scheelite lithium gadolinium tetrafluoride
functional: PBE+D3
bulk elastic modulus: 80 GPa
observed: bulk modulus 76 GPa (Birch-Murnaghan fit)